| Compound | Space group | Case | Theory | (3+/4+) level relative to the valence band maximum [eV] | (2+/3+) level relative to the valence band maximum [eV] | (−/2+) level relative to the valence band maximum [eV] | (2−/−) level relative to the valence band maximum [eV] | (3−/2−) level relative to the valence band maximum [eV] |
|---|---|---|---|---|---|---|---|---|
| monoclinic HfO2 | P21/c | C on O's site next to Nb on Hf's site | PBE0 | 2.56 | 2.93 | 3.04 | 5.36 | 5.88 |